Computed values

zircon-type ZrSiO$_4$, N$_\text{O}$-N$_\text{O}$ associate, charge +1, spin 1/2, about C1 symmetry by DD-PBE0 on HSE06 geometries (remark: a lower, rearranged state exists) => spin population summed over all N atoms 0.84 electrons, spin population summed over all O atoms 0.08 electrons, spin population summed over all Si atoms 0.04 electrons, spin population summed over all Zr atoms 0.04 electrons